First-principles data

CdZn2S3 (space group R3m), (11-20) surface plane, t_film = 5.8 Å
functional: vdW-DF2
valence band maximum below the vacuum level: 6.42 eV

CdGeBr4 (space group C2/m), free-standing 2D crystal, 2 layers thick
functional: HSE12s
valence band maximum below the vacuum level: 7.07 eV

Ca2PbSnO6 (space group P21/c), (010) surface, 8.7 Å film
functional: DFT (PBEsol)
valence band maximum below the vacuum level: 6.19 eV

Rb2NiSb2, (100) film, about 7 Å thick (on the ordered crystal's own axes), with Bi for the outermost Sb
functional: r2SCAN meta-GGA
valence band maximum below the vacuum level: 2.39 eV

Sb6STe8 (space group Cm), free-standing 2D crystal, 2 layers thick
functional: r2SCAN+rVV10
remark: doubtful
valence band maximum below the vacuum level: 5.14 eV

RbAuTe (space group P63/mmc), (11-20) surface, 4.7 Å film
functional: HSE12s
valence band maximum below the vacuum level: 4.04 eV

SnGeS2Se2 (space group P21/m), sheet, 1 layer
functional: rVV10
remark: doubtful
valence band maximum below the vacuum level: 6.32 eV

ordered Cd0.75Hg0.25S0.75Se0.25 (space group Cm), (010) surface plane, t_film = 6.3 Å
functional: HSEsol
valence band maximum below the vacuum level: 6.49 eV